Compound  Space group  Case  Method  Result
C15 ZrZn2  Fd-3m  Mo substituting for Zr, 1 in 8  PBEsol  substitution energy 0.73 eV
AlCo$_3$Fe$_2$  #164  -  PBEsol  near-Fermi-level density of states (DOS, window half-width ≈ 0.4 eV) 0.490 states/eV per atom; DOS spin polarization near E$_F$ -20.33 %; largest local magnetic moment (spin contribution) 2.800 μB